Simulation summary

- Pu3Br3F5 (P-62m): r²SCAN+U magnetic moment per atom 1.45 μ_B/atom
- V-Mn-Al compound V6Mn2Al (No. 12): r2SCAN magnetic moment per atom 0.00 μ_B/atom
- lanthanum neptunium nitride LaNpN3 (No. 74): r2SCAN magnetic moment per atom 0.00 μ_B/atom
- Mn-Pt-Zn compound MnPt6Zn (No. 123): r2SCAN magnetic moment per atom 0.54 μ_B/atom